Compound, Symmetry, Case, Method, Remark, Result, experiment
bixbyite-type vanadium sesquioxide, -, "Mn-on-vanadium substitution (site 1 of 2), 1 of 16 replaced", r²SCAN+rVV10, doubtful: it includes the strain energy of another functional's geometry, substitutional energy 1.19 eV, -
Cd₃S₂Se (101̄0) surface, "P6₃mc, No. 186", 10.9 Å thick layer, GGA-PBEsol, -, E_surf 0.35 J m⁻², -
InTlF₃ (100) surface, "I4/mmm, No. 139", 6.5 Å thick layer, HSE, -, nearest-neighbor distance averaged over all atoms 2.227 Å; distance between the top and bottom atomic planes of the slab 4.582 Å; minimum distance between any two atoms 2.000 Å, -
dizirconium carbide, "P3̄m1, No. 164", -, HSEsol, -, atomic volume 17.0 Å³ per atom, -
Ga₇P₃As₄, "Imm2, No. 44", "neutral As vacancy (site 1 of 4), 28-atom supercell, elemental reference states", HSE, doubtful: it includes the strain energy of another functional's geometry, energy of formation 3.56 eV, -
ZnCd₄S₃Se₂ (010) surface, "Cm, No. 8", 6.2 Å thick layer, HSE, -, calculated minimum direct energy gap 2.638 eV, -
cubic boron arsenide, -, "Mn-on-B substitution, 1 of 27 replaced", HSE, -, calculated largest Eg near the Fermi energy 0.800 eV; calculated electronic gap between occupied and empty levels 0.000 eV; total spin moment per cell 3.998 Bohr magnetons; largest atomic spin magnetic moment 3.885 Bohr magnetons, "undoped BAs (zincblende, F-43m): band gap 1.82 eV"
HfCoGe, P4/nmm, -, WC, -, electronic density of states near the Fermi level (within about 0.4 eV) 0.706 states/eV per atom, -
SnTaHfSe₆, "Cm, No. 8", "nanosheet, 1-layer slab", r²SCAN+D3(BJ), -, nearest-neighbor distance averaged over all atoms 2.625 Å; distance between the outermost atomic planes 3.197 Å; unit-cell parameter a 3.683 Å; unit-cell parameter b 19.77 Å, -
BaLaCuS3, Cmcm, -, GW (G0W0 from r²SCAN), -, calculated band-gap energy 2.04 eV, -
IrCo2AgAl4, R-3m, "(11-20) surface, 10.4 Å film", SevenNet-l3i5 (machine-learned potential), -, E_surf 1.41 J m⁻², -
AuPt₂Sr₆ (101̄1) surface, "P3̄1m, No. 162", 9.5 Å thick layer, r²SCAN+rVV10, -, electronic density of states near the Fermi level (within about 0.2 eV) 0.542 states/eV per atom, -
Al₂Sr₃Ge₂, "Immm, No. 71", -, HSE, -, calculated band-gap energy 0.00 eV, -
La7Bi3N2, I4/mmm, "P substituting for Bi (9-fold site), 1 in 6", r²SCAN, -, electronic density of states near the Fermi level (within about 0.4 eV) 0.748 states/eV per atom, -
phi-AgIn2, I4/mcm, "Co substituting for In, 1 in 16", r²SCAN, -, electronic density of states near the Fermi level (within about 0.4 eV) 0.450 states/eV per atom, -
In₉Mg₂Sr, "P4/mmm, No. 123", -, r²SCAN, -, electronic density of states near the Fermi level (within about 0.4 eV) 0.423 states/eV per atom, -
manganese aluminum (101) surface, "P4/mmm, No. 123", 6.4 Å thick layer, r²SCAN, -, workfunction 4.74 eV, -
Mn2FeSn, Cmcm, -, r²SCAN, doubtful: it includes the strain energy of another functional's geometry, "energy of mixing ΔE_mix (reference states: Mn₃Sn and Fe₃Sn, both in space group P63/mmc) -9.188 meV atom⁻¹", -
GaAl4PAs4, P1, "S substituting for As (site 4 of 4), 1 in 12", r²SCAN, doubtful, substitutional energy 0.34 eV, -
PtFe₃, "P6₃/mmc, No. 194", -, GGA-PBEsol, -, lowest zone-centre optic mode frequency (negative when imaginary) 45.11 cm-1, -
Sc₆Sb₃AsSe₂ (010) surface, "C2/m, No. 12", 11.8 Å thick layer, vdW-DF-cx, -, workfunction 3.54 eV, -
Pd₄Pt₅Rh (110) surface, "P4/mmm, No. 123", 3.9 Å thick layer, r²SCAN, -, electronic density of states near the Fermi level (within about 0.2 eV) 1.581 states/eV per atom, -
Zn₅NiTi₂, "I4/mmm, No. 139", -, GGA-PBEsol, -, bulk modulus B 127 GPa, -
CdKCO₃F, "P6̄c2, No. 188", "Cl-on-O substitution, 1 of 18 replaced", r²SCAN+rVV10, -, substitutional energy 4.46 eV, -